First-principles data

At the HSE06 level, Hg$_{5}$Cl$_{4}$ (space group C2/m) shows a calculated minimum direct energy gap of 2.63 eV.
According to HSE06, LiAgO (space group Cmme) has a calculated minimum direct energy gap of 2.79 eV.
According to HSE06, BaSr2GeBr2 (space group P-3m1) has a calculated minimum direct energy gap of 0.92 eV.
At the HSE06 level, lead carbodiimide (space group Pnma) shows a calculated minimum direct energy gap of 2.88 eV.
According to HSE06, tetragonal barium tin tetrafluoride has a calculated minimum direct energy gap of 4.80 eV and a calculated density of 4.99 g/cm3. When BaSnF4 (P4/nmm) is measured, the density is 5.15 g/cm³ (tetragonal, X-ray density).
According to HSE06, marcasite-type ruthenium ditelluride has a calculated minimum direct energy gap of 1.71 eV.
At the HSE06 level, InHfBr3F2 (space group Cm) shows a calculated minimum direct energy gap of 3.54 eV.
According to r2SCAN, Li2Si2O5 (space group Ccc2) has a calculated minimum direct energy gap of 6.05 eV.